DFT results

[rVV10] SrB4O7 (Pmn21): formation enthalpy = -2.7 eV atom⁻¹ [measured: formation enthalpy -3332.6 kJ/mol (orthorhombic, 298 K)]